First-principles data

Within PBEsol, orthorhombic ZrTa<sub>3</sub>Si<sub>2</sub>Ge<sub>2</sub>Te<sub>4</sub> (Fmm2, No. 42) (remark: doubtful: it includes the strain energy of another functional's geometry) is found to have an enthalpy of mixing ΔH<sub>mix</sub> from the I4mm end members ZrTa<sub>3</sub>Si<sub>4</sub>Te<sub>4</sub> and ZrTa<sub>3</sub>Ge<sub>4</sub>Te<sub>4</sub> of 6.766 meV/atom.